PET-OMat-S+D3(BJ) (machine-learned potential) gives LaAgCdSb2 (P3m1) (at 3 GPa) a volume of 26 Å³ per atom.

r²SCAN predicts that InP2O4Br (P4/mmm) has a volume of 13 Å³ per atom.